Calculations on SrIrTeO6 in P-31c with DFT (r2SCAN) yield an electric field gradient Vzz at O of -11.8 ×10²¹ V/m², a η of the EFG at O of 0.76, an unsigned quadrupole coupling constant (QCC) of O of 7.30 MHz and a max. NQR freq. (O) of 2.01 MHz.
Calculations on AgInGeSe4 in I-4 with r²SCAN+rVV10 shifted to the HSE06 gap yield an index of refraction at 589 nm for light polarized perpendicular to the c-axis of 3.21 and a refractive index at 589 nm for light polarized along c of 3.16.
Calculations on TaBi2LiS6 in R3, #146 with hybrid DFT (HSE06) yield a calculated Eg of 1.81 eV.
Calculations on CuVNb in P21/m, #11 with DFT (r2SCAN) yield a mean Bader basin volume V_Bader of Nb of 15.9 Å^3, a mean Bader basin volume V_Bader of V of 13.0 Å^3 and a mean Bader basin volume V_Bader of Cu of 14.2 Å^3.
Calculations on GaCuRhHf in F-43m, #216 with DFT (r2SCAN) yield an imaginary part of the interband dielectric function at 0.5 eV of 39, an imaginary part of the interband dielectric function at 0.75 eV of 14, an imaginary part of the interband dielectric function at 1 eV of 5.1, an imaginary part of the interband dielectric function at 1.25 eV of 34, an imaginary part of the interband dielectric function at 1.5 eV of 27 and an imaginary part of the interband dielectric function at 2 eV of 11.
With DFT (r2SCAN), we obtain for MnVZr2Ge2 in P-4m2, #115 a magnetic moment per atom of 0.00 μB per atom.
With DFT (r2SCAN), we obtain for ordered Cs0.5Rb0.5PdO2 in Amm2, #38 a formation energy of -0.95 eV atom⁻¹.
Calculations on HgK2Rb2P2 in R-3m, #166 with r²SCAN+rVV10 yield an unsigned quadrupole coupling constant (QCC) of K of 4.60 MHz, a max. NQR freq. (K) of 2.30 MHz, an electric field gradient Vzz at P of 5.45 ×10²¹ V/m² and a η of the EFG at P of 0.00.